First-principles data

| Compound | Space group | System | Theory | Remark | Result |
|---|---|---|---|---|---|
| an extra Mo atom in amorphous Al3O3N | - | charge +3, Fermi level at mid-gap, mean over cells' lowest sites | DFT-r2SCAN | not checked against measurements; a learned potential made the glass; the glass settled further in some cells | solution energy referenced to bulk Mo 4.35 eV; solution energy relative to an isolated Mo atom -1.27 eV |
| ScBr3* → ScBr2* + Br* on Al/Sc-terminated Al3Sc(111) with 5.2 preadsorbed C2H5 per nm² | - | 1.16 nm² cell | optB88-vdW//rev-vdW-DF2 | the same calculation in rev-vdW-DF2 missed its lab check on clean surfaces' barriers; the layer rearranges into a higher form than its reference, and a lower one may exist; getting through the layer probably has a higher barrier; it binds differently on the clean surface | transition-state destabilisation relative to the clean surface, both energies referenced to the gas (positive = less stable) 1.92 eV |
| α-cristobalite SiO2(101) surface with 4.9 single silanol groups per nm² | - | surface O atom (bonded to Si, and to Sb of the adsorbate; 0.3 Å below the adsorbate-free surface's top heavy atom) beside the adsorbed product of the step O-Sb(OEt)2* + H → O-Sb(OEt)* + EtOH (earlier: Sb(OEt)3 binds at O-H and loses OEt as EtOH), coverage 0.61 per nm² | PBEsol ΔSCF on r2SCAN+rVV10 geometries | its lab check passed, but had no case like this; the product may have lower forms; less sure, as electrons probably drifted into a level that the hole pulls down | BE(O 1s) relative to E_vac of the surface prior to adsorption (single-line experimental calibration) 537.03 eV; O 1s relative binding energy (substrate line set to zero) -0.91 eV |
| diamond cubic Si | - | S–Sn defect pair (S_Si–Sn_Si), in its lowest form at each charge | DD-r2SCAN | - | lowest principal elastic dipole moment at charge 0 (positive sign: defect expands the lattice) 3.4 eV; second-largest principal component of the elastic dipole tensor for charge state 0 (positive if the defect expands the lattice) 7.3 eV; largest principal value of the elastic dipole tensor in charge state 0 (positive for lattice expansion) 7.3 eV |
| F occupying the oxygen site in a-In2O3 | - | at an O site originally bonded to In at 2.05 Å, In at 2.11 Å, In at 2.20 Å, In at 2.23 Å | DD-PBE0 | a learned potential made the glass; not checked against measurements; one site in one model | Fermi level, counted upwards from the conduction band minimum, at which the ion takes two electrons and parts into a neutral O vacancy and a distant ion (charge +1) 0.86 eV |
| zb-AlN:Zn,Ge with Zn on 4.17% and Ge on 4.17% of cation sites | - | stress-free, one quasi-random Al44Zn2Ge2N48 cell | DFT-r2SCAN | not checked against measurements | unit-cell dimension a 4.382 Å |
| amorphous gallium zinc oxide with an atomic Ga:Zn ratio of 1:1 | - | O atom (bonded to 2 Ga and 1 Zn; 3.28 Å from the defect) at an O vacancy holding one H (charge -1; as H on metal; the missing O was bonded to 2 Ga and 2 Zn; nearest metals Ga at 1.7 Å, Zn at 2.1 Å, Ga at 2.3 Å, Zn at 2.4 Å and Zn at 2.8 Å) | HSE06 on r2SCAN geometries | such values missed their lab check; a learned potential made the glass; it may ionize in a larger cell; metals trap two of the electrons | ¹⁷O C_Q 4.61 MHz |
| reaction Ru(cymene)(tmm)* → Ru(CH2C(CH)CH2)(cymene)* + H* on Ru(0001) precovered with 1.9 tmm per nm² | - | 1.59 nm² cell, cymene: p-cymene, tmm: trimethylenemethane | RPBE//rev-vdW-DF2 | the barrier may be too low, as DFT didn't follow the whole path; any barrier to entering the layer is left out | transition-state energy referenced to the vapour-phase reactant 2.39 eV |
| amorphous In-Ga-Zn oxide (In:Ga:Zn = 1:1:2) | - | Ga atom (bonded to 4 O; 3.00 Å from the defect) at interstitial H (charge +1; as a hydroxyl; nearest metals Zn at 2.4 Å, In at 2.6 Å, In at 2.7 Å, Zn at 2.9 Å and Zn at 3.0 Å) | HSE06 on r2SCAN geometries | such values missed their lab check; a learned potential made the glass | NQCC C_Q for Ga-71 -17.0 MHz |
| (110) surface of diamond covered with hydrogen except at the reaction site | - | reaction SiH2(g) → SiH2* (addition to dangling bonds; the Si atom bridges the two sites) at two bonded surface atoms (bare C and bare C), 1.07 nm² cell | RPBE//r2SCAN+rVV10 | not checked against measurements; a structure isn't fully relaxed; one of the step's bonds has already formed | E_ads before reaction (negative = bound) -1.43 eV |
| Rh(MeCp)(chd) adsorbed on Rh(100) | - | chd: 1,3-cyclohexadiene | detailed balance with unit sticking on optB88-vdW//rev-vdW-DF2 | the same calculation in rev-vdW-DF2 missed its lab check on binding energies; an adsorbed state has a lower form, perhaps behind a barrier | log10(k_d/s⁻¹) for desorption at 200 °C -1.1; log10(k_d/s⁻¹) for desorption at 300 °C 2.1; log10(k_d/s⁻¹) for desorption at 400 °C 4.3 |
| a-InGaZnO (In:Ga:Zn = 1:4:1) | - | O atom (neighbours Ga at 1.88 Å (which has 4 O), Zn at 2.03 Å (4 O), Zn at 2.03 Å (4 O), In at 2.14 Å (6 O)), defect-free, quenched sample 1, 1 eV broadening, energy scale calibrated to ZnO's measured peak | r2SCAN with half a core hole | not checked against measurements; a learned potential made the glass | maximum cross-section σ_max of the 1st of 3 O K-edge absorption peaks 1.07 Mb; O K-edge absorption cross section at the 2nd of 3 peaks 1.00 Mb; photoabsorption cross-section σ at the 3rd of 3 O K-edge peaks 0.53 Mb |
| ZnTe | F-43m, no. 216 | B replacing Zn, charge +1, no free-carrier scattering, 1e20 defects/cm³ | r2SCAN + T-matrix and Boltzmann transport | this method missed its lab check on dopants that give free carriers | κ_lat at 300 K with the defects modeled as pure mass disorder 16.6 W/m-K |
| Mo | Im-3m, no. 229 | pair of substitutional copper (replacing molybdenum) and interstitial boron atoms, 108-site supercell, 2.05 Å apart, sharing 2 host neighbours, B beside 4 Mo | DFT-r2SCAN | - | shortest boron-molybdenum distance 1.99 Å |
| CoCp(CO)2 adsorbed on Co/Si-terminated CoSi(100) precovered with 5.1 I per nm² | - | 1.56 nm² cell | optB88-vdW//rev-vdW-DF2 | the same calculation in rev-vdW-DF2 missed its lab check on clean surfaces | adsorption energy, with more negative values meaning stronger binding -0.61 eV; ΔΔE_ads vs. clean surface (positive = weaker binding) 1.66 eV |
| SiH3I(ads) → SiH2I(ads) + H(ads) on HfSi(210) (Si termination, b < c < a setting) | - | - | rev-vdW-DF2 | not checked against measurements | reaction energy at infinite separation of the adsorbed species 0.05 eV |
| RuAl | Pm-3m, no. 221 | vacancy-mediated migration of Rh, on Ru's site, paired with a vacancy of Ru | DFT-r2SCAN | not checked against measurements; activation energies built on it missed their lab check | migration energy for three-dimensional diffusion 2.18 eV; E_saddle,max (solute hops) − E_min (solute–vacancy pair) 2.12 eV |
| bare Ge(100), with buckled dimers (p(2×2)) | - | Al atom (bonded to 3 Cl, and to Ge of the surface) of intact adsorbed AlCl3, coverage 0.78 per nm² | HSE06 ΔSCF on r2SCAN+rVV10 geometries | its lab check passed, but had no case like this; its calibration, in a metal, may not carry over | BE(Al 2p3/2) relative to E_vac of the surface prior to adsorption (single-line experimental calibration) 79.04 eV |
| amorphous gallium zinc oxide with an atomic Ga:Zn ratio of 1:5 | - | O atom (neighbours Zn at 1.94 Å (which has 4 O), Zn at 1.95 Å (4 O), Zn at 2.00 Å (4 O), Zn at 2.16 Å (5 O)), defect-free, quenched sample 7, 1 eV broadening, energy scale calibrated to ZnO's measured peak | LAK with a full core hole on r2SCAN geometries | not checked against measurements; a learned potential made the glass | maximum cross-section σ_max of the 1st of 2 O K-edge absorption peaks 1.04 Mb; O K-edge absorption cross section at the 2nd of 2 peaks 0.43 Mb |
| H2O2* → OOH* + H* on Ir(111) already carrying 7.8 × 10¹⁴ Cl adatoms/cm² | - | 1.03 nm² cell | RPBE//rev-vdW-DF2 | the layer rearranges into a higher form than its reference, and a lower one may exist; the search may have missed a lower arrangement of the layer; a reactant or product has no intact minimum; the reactant is unbound in this method, so this means little | activation energy from the adsorbed reactant 1.07 eV |
| β-Si3N4(0001) with 6.0 NH2 and 6.0 NH per nm² | - | etch step (*N)SiF3 + HCl(g) + H2O(g) → *NH + H2O(g) + SiClF3(g) (HCl breaking the last Si-N back bond, with H2O as the proton's relay; once the site has reacted with 2 HF; the site also has a dative bond), 1.50 nm² cell | HSE06-D3(BJ)//r2SCAN+rVV10 | not checked against measurements; other bonds change too; the reference surface relaxed to a lower form | energy of the separated products relative to the separated reactants 0.03 eV |
| substrate-free alpha-Ga2O3 film (R-3c corundum) with (10-10) orientation and 10 layers of cations | - | indexed on a 5.0 × 5.0 × 13.4 Å cell, with 3 H2O taken up on each face per 67 Å² cell | r2SCAN+rVV10 | not checked against measurements | distance between cation planes 1 and 2, counting inward from the surface (average of top and bottom faces) 1.479 Å; distance between cation planes 2 and 3, counting inward from the surface (average of top and bottom faces) 1.458 Å; distance between cation planes 3 and 4, counting inward from the surface (average of top and bottom faces) 1.434 Å; distance between cation planes 4 and 5, counting inward from the surface (average of top and bottom faces) 1.441 Å; distance between cation planes 5 and 6, counting inward from the surface (average of top and bottom faces) 1.437 Å |
| decomposition of surface-bound CH2CHCH2O to surface-bound CH2CHCHO and hydrogen adatom on Ni(111) | - | - | harmonic transition-state theory on RPBE//rev-vdW-DF2 | - | log10 of the rate constant of the forward reaction in s⁻¹ at 200 °C 9.2; log10 of the rate constant of the forward reaction in s⁻¹ at 300 °C 9.9; log10 of the rate constant of the forward reaction in s⁻¹ at 400 °C 10.4; log₁₀(k_−1/s⁻¹), reverse step, per site with θ = 1 for each reacting adsorbate, T = 300 °C 5.4 |
| Y+W co-substituted ZrO2 with the tetragonal P42/nmc structure (cation-site fractions: 6.25% Y, 3.12% W) | - | stress-free, one quasi-random Zr29Y2WO64 cell | r2SCAN+rVV10 | - | effective coordination number around O 3.3; mean O bond length 2.143 Å |
| a free-standing (011) film of 8 cation layers cut from polar orthorhombic (Pca21) Hf0.5Zr0.5O2 | - | polar axis c, Hf and Zr in alternate planes, 1×2 cell, with 3 × (OH⁻ added on the positive face and H⁺ added on the negative face) per 75 Å² cell | one-shot HSE06 on r2SCAN+rVV10 orbitals and geometries | not checked against measurements; the bare film is only metastable; it may have no barrier to the lower form; sensitive to the arrangement of H; only metastable | ionisation energy minus that of the adsorbate-free film (taken from the bulk valence band edge, mean of both sides) 0.38 eV |
| clean (001)-oriented monoclinic ZrO2 surface | - | C atom (in CH3O; bonded to 3 H and O) of reacted MeOH (split into CH3O (on Zr) and H (on O)), coverage 0.93 per nm² | PBEsol ΔSCF on r2SCAN+rVV10 geometries | its lab check passed, but had no case like this; the surface is metastable, as it has a lower form; other products may be lower | BE(C 1s) relative to E_vac of the surface prior to adsorption (single-line experimental calibration) 291.64 eV |
| slab model of the antipolar orthorhombic Pbca HfO2 (100) surface (free-standing, 6 cation layers) | - | indexed on a 10.0 × 5.2 × 5.0 Å cell, at -1.5% biaxial strain, bare | one-shot HSE06 on r2SCAN+rVV10 orbitals and geometries | not checked against measurements; it may have no barrier to the lower form; only metastable | surface energy γ (mean of both faces, relative to the equally strained crystal) 2.0 J m-2; E_rel (ref. bulk m-phase, P21/c, at zero strain) 617.6 meV per cation |
| tetragonal BaTiO3 | P4mm | interstitial Ag | DFT-HSE06 | the perfect host is probably unstable at 0 K; a lower state may be missing; this method missed its lab check on levels | no-phonon line energy for hole trapping by the defect in charge state +1 1.82 eV; lattice reorganization energy λ (h⁺ capture, initial q = +1) 1.02 eV; average phonon energy ⟨ħω⟩ for hole trapping at a defect of charge +1 60 meV; Huang–Rhys factor S (lower bound, hole capture, q = +1) 17.1; crossing-point barrier for nonradiative multiphonon hole capture by the center in charge state +1 0.16 eV; PL peak position for radiative hole capture by the +1 charge state 0.80 eV |
| surface reaction SiCH3(ads) → CH3(ads) + Si(ads) on Ti5Si3(0001) with mixed Si/Ti termination | - | - | rev-vdW-DF2 | this method missed its lab check; the program warned about an electronic state; the barrier may be too low, as DFT didn't follow the whole path | activation energy from the adsorbed reactant 1.09 eV |
| alpha-Al2O3 | R-3c | Ge on Al's site next to a vacancy of O, net spin 0 μB at charge +1 and 1 μB at charge 0 | DD-r2SCAN | such values missed their lab check | reorganisation energy λ for q = +1, starting at the q = 0 equilibrium geometry 1.54 eV; S (q = +1, from the q = 0 geometry) 25; effective mode energy in charge state +1, one-dimensional +1/0 configuration coordinate 53 meV; reorganisation energy λ for q = 0, starting at the q = +1 equilibrium geometry 1.48 eV; S (q = 0, from the q = +1 geometry) 27; effective mode energy in charge state 0, one-dimensional +1/0 configuration coordinate 47 meV |
| the aqueous cleavage of the Si-Si bond of Si(SiH3)2F-SiH3 (a cluster model of silicon) by F⁻ with NH4⁺ | - | 3 further explicit waters, etchant at 1 mol/L, its parts already together, associative path | ωB97M-V/SMD//B3LYP-D4 | this method missed its lab check; B3LYP-D4 and ωB97M-V disagree, so the saddle may be misplaced | ΔG‡ at 25 °C (maximum rise in G from the reactants or any prior minimum) 75.4 kJ mol⁻¹; per-bond log10 TST rate (rate in s⁻¹) for 1 M preassociated etchant at T = 25 °C -0.4 |
| a-InGaZnO (In:Ga:Zn = 10:1:1) | - | O atom (bonded to 4 In at 2.10 to 2.32 Å), defect-free, quenched sample 6 | HSE06 on r2SCAN geometries | such values missed their lab check; a learned potential made the glass | ¹⁷O C_Q -2.46 MHz |